At the MACE-MPA-0 (machine-learned potential) level, monoclinic Ge2BiSbTeSe4 (Cm) (remark: doubtful: the cell and its end members may not have kept one structure) shows an energy of mixing from Ge2BiSbTe5 and Ge2BiSbSe5 in the Cm structure of 7.589 meV/atom.